DFT results

formula	symmetry	case	method	workfunction [eV]
Sn2In2Sr3 (1 0 0)	Immm	11.4 Å film	PBEsol	3.70